Crystal & Symmetry & System & Functional & Remark & Result \\
\hline
WSSe & - & atomically thin sheet & r2SCAN meta-GGA & - & average in-plane Young's modulus Y$_{2D}$ 135.8 N/m \\
Co3FePdNi3 & P4mm & - & PBEsol+DMFT & - & calculated E$_g$ 0.00 eV \\
ScCr$_2$AlO$_6$ & R3 & under uniaxial strain of +0.8% in the [0001] direction & r2SCAN meta-GGA & - & volume 9.9 A^3/atom \\
BaNaNiF$_6$ & C2 & lattice parameters set to BaCuNiF$_6$ values & HSE06 hybrid DFT & - & net spin moment 0.11 Bohr magnetons per atom \\
CrGeAl$_2$ & I4/mmm & +5.4% shear, axes [100] and [001] & DFT (PBEsol) & - & net spin moment 0.00 Bohr magnetons per atom \\
ZrSn$_2$S$_4$Se$_2$ & Cm & +2.4% [010] uniaxial strain, lateral dimensions fixed & HSE06+D3 & - & average nearest-neighbour interatomic distance 2.570 Å; smallest first-neighbour distance of selenium 2.661 Å; longest Se–neighbour distance in the first coordination sphere 2.801 Å \\
MgZrZn & P4/nmm & lattice parameters set to MgZrAg values & HSE06 hybrid DFT & - & calculated E$_g$ 0.00 eV \\
Sc4AuAg2In & R-3m & - & PET-OMAD-S (machine-learned potential) & without LO-TO splitting & highest Γ-point phonon frequency 213 1/cm \\
Sn$_5$Si$_8$C & R3m & - & DFT-LDA & - & calculated E$_g$ 0.00 eV \\
SrPt$_2$As & I$\bar{4}$2d & - & HSE06 hybrid DFT & - & ΔE$_f$ -0.84 eV/atom \\
Nb$_4$Mo$_3$Ni$_2$ & P$\bar{3}$m1 & under uniaxial strain of -2.25% in the [1$\bar{1}$00] direction & HSE06 hybrid DFT & - & calculated E$_g$ 0.00 eV \\
SbSBr & P3m1 & - & HSE06+D3 & - & E$_{onset}$ (α = 10 μm⁻¹) 2.346 eV; optical reflectance for 589 nm light 29.53 %; refractive index at a wavelength of 589 nm 3.374; k (589 nm) 0.143; refractive index at a wavelength of 193 nm 1.955; k (193 nm) 2.389 \\